Calculated properties

At the DFT-r2SCAN level, Na3GaCr2S6 (C2/m, #12) shows a hole effective mass along the a axis of 1.3 m_e, a hole mass along the b-axis of 1.6 m_e and a hole effective mass m_h* normal to the (001) plane of 11 m_e.